Within DFT (r2SCAN), Rh6NiAl5(010) surface (space group Cmmm, orthorhombic) (18.8 Å film) is found to have a net magnetic moment μ of 0.15 μB/atom.